First-principles data

| compound | space group | system | functional | result |
|---|---|---|---|---|
| ordered PtSe1.2Te0.8 | P-3m1 | - | DFT (LDA) | DOS within ~0.4 eV of E_F 0.384 states/eV per atom |
| Bi2 Nb1 P2 Ta1 | Pm | - | DFT (PBEsol) | DOS within ~0.4 eV of E_F 0.495 states/eV per atom; G_VRH 41.38 GPa; VRH Young's modulus 107.4 GPa; ν (Hill average) 0.298; aggregate compressional wave velocity V_P 3.735 km s⁻¹; speed of sound (shear waves, polycrystal) 2.004 km s⁻¹ |
| Pb5Ge6C | Pm | - | rSCAN | DOS within ~0.4 eV of E_F 0.389 states/eV per atom |
| ordered In0.25Al0.75As | Cmmm | - | DFT (PBEsol) | DOS within ~0.4 eV of E_F 0.431 states/eV per atom; total energy with respect to the I4/mmm-ordered phase -13.97 meV atom⁻¹ |
| Co8 Hf3 Sc1 | R3m | - | DFT (PBEsol) | DOS within ~0.4 eV of E_F 1.287 states/eV per atom |
| Ni1 Pt2 Ta3 | P21/m | same cell size and shape as Zr3Pt2Ni | hybrid DFT (HSE06) | DOS within ~0.4 eV of E_F 0.472 states/eV per atom |
| Co2 Fe1 Mn1 Pt8 | P-31m | - | r2SCAN+rVV10 | DOS within ~0.4 eV of E_F 0.845 states/eV per atom; DOS spin polarization near E_F -32.00 %; max. atomic spin moment m_s 3.877 Bohr magnetons |
| Mo1 N6 Ta1 W4 | P-6m2 | - | DFT (r2SCAN) | DOS within ~0.4 eV of E_F 0.472 states/eV per atom |